Calculated properties

Fe₂NiB [I4̄, No. 82], +1.5% biaxial strain in the (001) plane
functional: DFT (PBEsol)
lattice constant a: 8.528 Å
lattice constant c: 4.104 Å
density: 8.064 g/cm³
mean distance to the nearest neighbour: 2.108 Å
shortest distance from Ni to its first shell of neighbours: 2.085 Å
longest distance from Ni to its first shell of neighbours: 2.679 Å

Pb₄SnSe₃Te₂ [Cm, No. 8]
functional: DFT (PBE)
lattice constant a: 7.745 Å
lattice constant b: 4.472 Å
lattice constant c: 18.48 Å
density: 7.545 g/cm³
mean distance to the nearest neighbour: 3.117 Å
β of the conventional cell: 97.99 °

La₂Si₂O₇ (lanthanum pyrosilicate) [Fd3̄m, No. 227]
functional: DFT (PBE)
remark: without LO-TO splitting
highest zone-center phonon frequency: 651 cm-1

SiGe₃ [P6₃mc, No. 186]
functional: r2SCAN meta-GGA
remark: doubtful: it includes the strain energy of another functional's geometry
formation energy: 0.0 eV/atom

ZrSiC2 [P63mc]
functional: DFT (PBEsol)
remark: doubtful
static dielectric constant: 20

gamma-nickel
functional: DFT-LDA
net magnetic moment: 0.6 μB/atom
observed: saturation moment per atom 0.606 μB (at absolute zero)

ZrTiVN₃ [P3m1, No. 156], on the lattice of ZrTiNbN3
functional: DFT (PBE)
density of states within about 0.2 eV of the Fermi level: 0.582 states/eV per atom

LaYNb₂O₈ [C2, No. 5], -0.5% uniaxial strain along [010]
functional: DFT (PBE)
longest distance from La to its first shell of neighbours: 2.515 Å
mean transverse strain: 0.085 %

β′-CdAg
functional: DFT (PBEsol)
density of states within about 0.2 eV of the Fermi level: 0.246 states/eV per atom
mean Fermi velocity: 15.60 10⁵ m/s
shear modulus (Hill average): 19.91 GPa
Young's modulus (Hill average): 55.92 GPa
elastic constant C11: 99.94 GPa
elastic constant C12: 96.40 GPa

GeSnSe₄, sheet, +1.6% biaxial strain in its plane
functional: DFT (PBE)
hole mass (harmonic mean over directions): 0.388 m_e
energy relative to the unstrained cell: 4.970 meV/atom
mean in-plane stress, positive in tension: 1.206 N/m

HfSnS4 [Cmmm], at 0.5 GPa
functional: DFT (PBEsol)
density of states within about 0.2 eV of the Fermi level: 0.105 states/eV per atom

RuBC [P63mc]
functional: DFT (PBEsol)
density of states within about 0.2 eV of the Fermi level: 0.573 states/eV per atom